RbHf2S4 [P21/m] by r2SCAN → enthalpy of formation -1.83 eV atom⁻¹
CaLa3Al6Th2O18 [C2] by r2SCAN → enthalpy of formation -3.54 eV atom⁻¹
Ba24In15BiP32 [P1] by HSEsol → enthalpy of formation -0.93 eV atom⁻¹
Ba24MgZr5O36 [P-1] by r²SCAN0 → enthalpy of formation -3.00 eV atom⁻¹